Calculated properties

monoclinic CuTm₂B₄O₁₀ (P2₁/c), 600 K
functional: DFT-r2SCAN
cubic anharmonicity of the forces at classical thermal amplitudes as a percentage of the harmonic term: 16
4ph percentage of the scattering rate of heat-carrying modes: 8
tunnelling contribution as a percentage of thermal conductivity: 23